Computed values

Q: What does r²SCAN give for cubic Sc6ZrS8 (space group No. 225)?
A: The states at the Fermi level per eV per atom of its element (Sc 3d) is 0.75, the states at the Fermi level per eV per atom of its element (Zr 4d) is 1.63 and the states at the Fermi level per eV per atom of its element (S 3p) is 0.074.

Q: What does r²SCAN give for rhombohedral LaIrCuZn (space group No. 160) (remark: metallic, and in good metals electrons carry most of the heat)?
A: The bulk over shear modulus is 2.99, the longitudinal sound speed is 3.71 km/s, the transverse sound speed is 1.78 km/s, the mean sound speed is 2.00 km/s, the Debye temperature is 220 K and the minimum lattice thermal conductivity is 0.55 W/(m K).